Computed values

Calculations on an O atom (bonded to C and Si) of intact adsorbed (3-aminopropyl)triethoxysilane on adsorbate-free Mo(110) (surface coverage 0.65 nm⁻²) with PBEsol ΔSCF on r2SCAN+rVV10 geometries (remark: its lab check passed, but had no case like this; the hole is probably overscreened in this small cell; a charge-transfer final state, so the main line may lie higher) yield a core-level O 1s binding energy (from the Fermi level, calibrated to one measured line) of 533.02 eV.
With HSE06 on r2SCAN+rVV10 geometries, we obtain for polar orthorhombic (Pca21) ZrO2 with Sc on 12.5% of the cation sites and compensating vacancies on 3.12% of the O sites (clamped to the polar phase's (111) plane at 0% biaxial strain, in its own lowest orientation, one quasi-random Zr28Sc4O62 cell) (remark: not checked against measurements; the best-oriented polar phase is strongly distorted) a calculated band gap (counting any defect levels) of 5.19 eV.
Calculations on HCOOH on the clean wurtzite ZnO(10-10) surface (associative (non-dissociative) adsorption at 0.75 nm⁻²) with rev-vdW-DF2//r2SCAN+rVV10 (remark: at best metastable, as a reacted form is lower in r2SCAN+rVV10) yield an adsorption energy (negative if bound) of -0.86 eV.
Calculations on a normal Al-O bond in the near-interface region of SiO2 on the polar faces of Al0.25Ga0.75N (0.1 Å into the amorphous SiO2 from interface 1, the metal face, (0001), of Al0.25Ga0.75N against SiO2, total charge 0, reaction: Al-O + H2 → Al-H + H-O) with HISS (remark: one path at one site in one model; the reactants have a lower arrangement; not checked against measurements) yield a forward barrier of 0.62 eV and a reaction energy (final less initial state) of 0.45 eV.